DFT results

crystal, case, method, remark, result
a free-standing (001) film of 6 cation layers cut from antipolar orthorhombic (Pbca) Hf0.5Zr0.5O2, "indexed on a 10.0 × 5.2 × 5.1 Å cell, Hf and Zr in alternate planes, bare, doped with 2 Gd for Hf and 1 O vacancy per 53 Å² cell, dopants in the outermost cation layer", LDA on r²SCAN+rVV10 geometries, not checked against measurements; includes a lasting rearrangement of the host, solution energy with chemical potentials set by bixbyite-type Gd2O3 and m-HfO2 -0.446 eV per Gd; change in vacuum-level offset upon doping (face nearer the dopants minus far face) -0.16 eV
unsupported (010) nanosheet comprising 6 cationic layers of orthorhombic Pca21-ZrO2, "polar axis c, 2×1 cell, bare, doped with 2 Gd for Zr and 1 O vacancy per 54 Å² cell, dopants in the outermost cation layer", one-shot HSE06 on r²SCAN+rVV10 orbitals and geometries, not checked against measurements, solution energy with chemical potentials set by bixbyite-type Gd2O3 and m-ZrO2 0.011 eV per Gd